Computed values

gas-phase reaction Rh(allyl)(C2H4)2 → Rh(C2H4)2 + allyl
functional: ωB97M-V//PBE0-D3(BJ)
remark: not checked against measurements; unsure, as CCSD(T) disagrees
bond dissociation enthalpy (BDE) at 298 K: 250.5 kJ/mol
ΔG_rxn at 298 K and 1 bar: 194 kJ/mol
ΔG_rxn at 500 K and 1 bar: 156 kJ/mol
ΔG_rxn at 700 K and 1 bar: 118 kJ/mol

Ga–P hydrolysis (cluster: Ga(OH)2(H2O)-PH2, model for: GaP, reagent and solvent: water), hydrolysis in pure water, 6 additional explicit water molecules
functional: ωB97M-V/SMD//B3LYP-D4
remark: this method missed its lab check; includes the metal's uptake of water; the metal may hold too few waters
complexation free energy at 25 °C (reactant complex minus separated reactants): -9.2 kJ/mol
Gibbs energy of the first transition state relative to the separated reactants (2 H transfers, 25 °C): 58.5 kJ/mol
G(intermediate) − G(separated reactants) at 25 °C (bond intact, no new metal-bound group other than water): 20.9 kJ/mol
Gibbs free energy change from the separated reactants to the product complex at 25 °C: -14.7 kJ/mol

hydroxylated monoclinic HfO2(-111), with 2.3 terminal OH and 2.3 bridging OH per nm², surface O atom (bonded to 3 Hf, and to Hf of the adsorbate; 1.3 Å below the adsorbate-free surface's top heavy atom) beside the adsorbed product of the step O-Hf(NMe2)3* → O-HfH(NMe2)2* + MeN=CH2 (earlier: Hf(NMe2)4 binds at O-H and loses NMe2 as HNMe2), coverage 0.76 per nm²
functional: HSE06 ΔSCF on r2SCAN+rVV10 geometries
remark: its lab check passed, but had no case like this; the product may have lower forms
BE(O 1s) relative to E_vac of the surface prior to adsorption (single-line experimental calibration): 535.23 eV
ΔEB(O 1s) relative to the substrate line: 0.03 eV

Mg + Mn system (two neutral atoms in free space), lowest-energy state found, separate α and β spatial orbitals
functional: scalar-relativistic r2SCAN
Nα − Nβ at R = 0.45 Å: 1
Nα − Nβ at R = 0.5 Å: 1
Nα − Nβ at R = 0.6 Å: 1
Nα − Nβ at R = 0.7 Å: 1
Nα − Nβ at R = 0.8 Å: 1
Nα − Nβ at R = 1.1 Å: 1

*SiBr3 → *SiBr2 + *Br on NbSi2(10-12) (Si-terminated)
functional: harmonic transition-state theory on rev-vdW-DF2
remark: this method missed its lab check on barriers; no saddle was found on the path
log10(kf/s⁻¹) at 200 °C: 12.1
log10(kf/s⁻¹) at 300 °C: 12.4
log10(kf/s⁻¹) at 400 °C: 12.5
log10 of the backward rate constant in site⁻¹ s⁻¹ at 300 °C and unit coverages: 8.6

W (110), bare, reaction Zr(NMe2)4 → C8H23N4Zr* + H* (by C-H scission; Zr(NMe2)4 = tetrakis(dimethylamido)zirconium) at a full inhibitor layer of acetic acid (bound by AcOH → C2H3O2* + ½ H2; 7.4 per nm²), cell footprint 1.48 nm², gas pressure set to 10 Pa
functional: transition-state theory on optB88-vdW//r2SCAN+rVV10
remark: not checked against measurements; the inhibitors move aside, over an unknown barrier; with estimated vibrations
Arrhenius activation energy Ea with the adsorbed state as initial state, T = 250 °C: 2.62 eV
log10(k/s⁻¹) from the adsorbed state at 250 °C: -17.2
common logarithm of the rate coefficient for the reverse process (per second) at 250 °C: 1.4
log10 of the fraction of impinging molecules that react at 250 °C: -29.8

bare Ru(0001), reaction Ru(tmm)(CO)3 → Ru(tmm)(CO)2* + CO* (Ru(tmm)(CO)3 = tricarbonyl(trimethylenemethane)ruthenium) at a full inhibitor layer of 3-hexyne (bound by hexyne → C6H9* + ½ H2; 3.2 per nm²), less one molecule per cell,, 1.57 nm² cell
functional: optB88-vdW//r2SCAN+rVV10
remark: not checked against measurements; the inhibitors move aside, over an unknown barrier; the top may be a constrained point on the way into the layer
transition-state energy referenced to the reactants at infinite separation: 0.94 eV
TS energy on the inhibited surface relative to that on the uninhibited surface, each at its best site: 4.09 eV

reaction [TiO(C2H4O2)(H2O)4]²⁺ ⇌ [TiO(C2H3O2)(H2O)4]⁺ + H⁺ in aqueous solution, ligand, in any protonation state: acetate
functional: ωB97M-V/SMD//B3LYP-D4 with no outer waters and a literature proton hydration energy
remark: this method missed its lab check; the method's mean absolute error on like measurements is 4.1 log units
dissociation constant (pKa, 25 °C): -7.7
standard reaction free energy ΔG° at 25 °C: -43.7 kJ/mol

aqueous half-reaction [Cu(C2H8N2)(H2O)3]²⁺ + e⁻ ⇌ [Cu(C2H8N2)(H2O)]⁺ + 2 H2O, ligand, in any protonation state: ethylenediamine
functional: r2SCAN-D4/SMD//B3LYP-D4 with no outer waters and a literature proton hydration energy
remark: the same calculation in ωB97M-V/SMD missed its lab check; the method's mean absolute error on like measurements is 0.26 V
E°_red (vs. SHE): -0.10 V

monoclinic (P21/c) Hf0.5Zr0.5O2 with V on 12.5% of cation sites and N on 6.25% of anion sites, relaxed lattice parameters and positions (zero stress), one Hf14Zr14V4O60N4 SQS, no configurational averaging
functional: DFT (PBEsol)
remark: not checked against measurements
mean high-frequency relative permittivity: 5.59

Mn substitutionals on Si sites at the (011) TB in C54 TiSi2, 0.88 solutes/nm², a < b < c setting
functional: r2SCAN meta-GGA
remark: the functionals differ on the solute's moment
manganese solute magnetic moment: 2.96 μ_B

the reaction Si(CH3)3(N(C(CH3)(NCH(CH3)2))(CH(CH3)2))* → iPr-amd* + Si(CH3)3* on Cu(111), iPr-amd: N,N'-diisopropylacetamidinate
functional: rev-vdW-DF2
remark: this method missed its lab check; the surface itself rearranges
intrinsic activation energy of the surface step, from the adsorbed reactant: 1.57 eV
energy of the activated complex relative to the reactant in the gas phase: 0.72 eV

dissociative electron attachment to gas-phase MnBr3 yielding MnBr2⁻ + Br
functional: PBE0-D3(BJ)//ωB97X-D3(BJ)
remark: not checked against measurements
thermodynamic threshold energy at 0 K: -0.15 eV

amorphous InGaZnO_x (In/Ga/Zn molar ratio 1/3/2), O atom (bonded to 1 In, 1 Ga and 2 Zn; 2.91 Å from the defect) at interstitial H (charge -1; as a hydroxyl; nearest metals Ga at 2.4 Å, Zn at 2.7 Å, Ga at 2.9 Å, In at 3.1 Å and In at 3.2 Å)
functional: r2SCAN meta-GGA
remark: such values missed their lab check; a learned potential made the glass; metals trap two of the electrons, and in HSE06 such forms are almost never as stable as charge +1; includes a lasting rearrangement of the glass
¹⁷O C_Q: -2.44 MHz
asymmetry parameter η of the electric field gradient tensor: 0.64

initially bare cubic TaN(100), after adsorbing 2.6 F per nm², 0.77 nm² cell
functional: r2SCAN+rVV10
remark: the starting surface has a lower form
mean Bader charge before modification of surface Ta bonded to 1 F of the added atoms: 1.90 e
q_Ta from Bader analysis, averaged over surface Ta with 1 bonded added F, after modification: 2.31 e
⟨d(Ta–N)⟩ of the intact back bonds before modification for surface Ta bonded to 1 of the added F atoms: 2.189 Å
average backbond length to N after the modification for surface Ta bound to 1 of the added F (intact backbonds only): 2.225 Å

the gas-phase dissociative ionization e⁻ + ZrCp2Me2 → ZrCp2Me + CH3⁺ + 2 e⁻
functional: ωB97M-V//ωB97X-D3(BJ)
remark: not checked against measurements
thermodynamic threshold energy at 0 K: 12.37 eV